a free-standing (10-10) film of 10 cation layers cut from α (corundum, R-3c) Ga2O3, indexed on a 5.0 × 5.0 × 13.4 Å cell, bare by one-shot HSE06 on r2SCAN+rVV10 orbitals and geometries (remark: not checked against measurements; the k-mesh can miss a band edge) → ionisation energy (mean of both faces) 8.14 eV, electron affinity (mean of both faces) 4.24 eV, computed band gap (counting any surface states) 3.90 eV
corundum (Al2O3), Ta_Al, net spin 3 μB at charge -1 and 2 μB at charge -2 by HISS → mass-weighted displacement ΔQ between the charge states (-1/-2) 6.48 amu^½ Å, largest displacement of an atom between the charge states (-1/-2) 1.11 Å
amorphous gallium zinc oxide with an atomic Ga:Zn ratio of 2:1, O atom (bonded to 3 Ga; 2.72 Å from the defect) at interstitial H (charge -1; as H on metal; nearest metals Ga at 1.6 Å, Ga at 3.3 Å, Ga at 3.4 Å, Ga at 3.5 Å and Ga at 3.5 Å) by r²SCAN (remark: such values missed their lab check; a learned potential made the glass; usually not the lowest form at this charge) → quadrupole coupling C_Q of ¹⁷O 6.29 MHz, field-gradient asymmetry η 0.46
polar orthorhombic (Pca21) ZrO2 with uncompensated vacancies on 3.12% of the O sites, (111) film at -2% biaxial strain, Zr32O62 cell, uniform polarization reversal with the polar and spacer layers swapping roles by r2SCAN+rVV10 (remark: this method missed its lab check; real films switch at far lower fields) → intrinsic coercive field from the path's steepest slope (forward) 9.5 MV/cm, intrinsic coercive field from the path's steepest slope (backward) 7.1 MV/cm